DFT results

Q: What does MACE-MPA-0 (machine-learned potential) give for niobium replacing rhodium (NbRh) in B2 InRh (on 1 of 16 sublattice sites)?
A: The ΔE$_{sub}$ is 1.69 eV.